Simulation summary

a free-standing (001) slab of polar orthorhombic (Pca21) Hf0.5Zr0.5O2 with 6 cation layers (polar axis along c, alternating Hf/Zr layers, uptake of 2 HF per 26 Å² on each face, face polarity labels taken from the as-cut slab) was studied in r2SCAN+rVV10 (remark: not checked against measurements; the film left that phase as it relaxed, and what it became depends on the search), where its excess normal force per unit width per face along the 5.04 Å cell edge (positive in tension) equals -5.89 N/m, its excess stress per surface transverse to the 5.04 Å cell edge (positive values tensile) equals -6.49 N/m and its magnitude of the excess shear stress per face along the 5.04 Å cell edge equals 0.00 N/m.
an unsupported 6-cation-layer HfO2 (001) slab cleaved from the tetragonal P42/nmc phase (H2O adsorbed on both surfaces at 3 per 25 Å² each, indexed to lattice parameters 3.6, 3.6 and 5.2 Å) was studied in r2SCAN+rVV10 (remark: not checked against measurements; the film left that phase as it relaxed, and what it became depends on the search), where its excess normal force per unit width per face along the 5.04 Å cell edge (positive in tension) equals -7.92 N/m, its excess stress per surface transverse to the 5.04 Å cell edge (positive values tensile) equals -6.50 N/m and its magnitude of the excess shear stress per face along the 5.04 Å cell edge equals 0.71 N/m.